Computed values

Within PBEsol on HSE06 geometries, interstitial H (charge +1; 4.7 Å into the GaN from the interface at the Ga face (0001) of GaN; nearest its centre are H at 0.0 Å, N at 1.0 Å and Ga at 2.0 Å) in a stack of SiO<sub>2</sub> on polar-face GaN (remark: atoms' shifts narrowly missed their lab check; one small model of the interface) is found to have an initial-state N 1s binding-energy shift caused by the defect (one atom 2.8 Å from the defect's centre) of 0.52 eV, an initial-state N 1s binding-energy shift caused by the defect (one atom 2.9 Å from the defect's centre, the lower in value of 2 sorts there) of 0.32 eV, an initial-state N 1s binding-energy shift caused by the defect (one atom 2.9 Å from the defect's centre, the higher in value of 2 sorts there) of 0.51 eV, an initial-state N 1s binding-energy shift caused by the defect (one atom 3.0 Å from the defect's centre) of 0.32 eV, an initial-state Ga 2p binding-energy shift caused by the defect (one atom 3.0 Å from the defect's centre) of 0.35 eV and an initial-state Ga 2p binding-energy shift caused by the defect (one atom 3.1 Å from the defect's centre) of 0.35 eV.